First-principles data

W4Ta5 in I4/mmm, #139 was studied in PET-OMAD-S (machine-learned potential), where its formation energy equals -0.08 eV/atom.

Within MACE-MPA-0 (machine-learned potential), Zr6C2N3O in C2/m, #12 is found to have a formation energy of -1.67 eV/atom.

The (100) surface of Ni3Al2 in Fdd2 (8.4 Å film) was studied in SOGGA, where its density of states within about 0.2 eV of the Fermi level equals 0.678 states/eV per atom.

Within DFT-r2SCAN, a neutral V_As center (site 4 of 4) in Ga6NAs4Sb in Cm, #8 (supercell size: 36 atoms, reference: pure elements) is found to have a formation energy of 2.73 eV.

the Sn2ZnLu(100) surface in P4/nmm, #129 (thickness t = 4.3 Å) was studied in DFT-r2SCAN, where its work function equals 4.12 eV.

Within DFT-PBEsol, the Pb5Se3Te2(010) surface in Immm, #71 (thickness t = 6.3 Å) is found to have an ionization energy of 4.33 eV.

Within GAM, the AlMoTaTi(110) surface in P4mm, #99 (thickness t = 4.6 Å) is found to have a density of states within about 0.2 eV of the Fermi level of 1.151 states/eV per atom.

Within DFT-r2SCAN, Ca2LiNTe in P4/mmm, #123 is found to have a theoretical widest gap near the Fermi level of 0.721 eV and a theoretical gap between filled and empty levels of 0.721 eV.

Within r2SCANh, a neutral V_Ca center in Mg2CaS3 in Immm, #71 (calculated in a cell of 30 atoms) is found to have a theoretical gap between filled and empty levels of 0.000 eV.

Sb substituting for Se (site 3 of 8) in HgZn7Se8 in Pm (1 in 16) was studied in DFT (LDA) (remark: doubtful), where its net spin moment of the cell equals 0.333 μB and its largest spin moment on one atom equals 0.138 μB.

Within DFT-HSE06, Be substituting for Pb in rock-salt PbSe in Fm-3m (1 in 16) (remark: doubtful: it includes the strain energy of another functional's geometry) is found to have a substitution energy of 0.31 eV.

Within r2SCAN+SOC, gold is found to have a density of states within about 0.4 eV of the Fermi level of 0.282 states/eV per atom.